Calculated properties

* SnS (P63mc), at 1.5 GPa: r2SCAN meta-GGA enthalpy referenced to the rock salt (B1) polymorph 189.4 meV/atom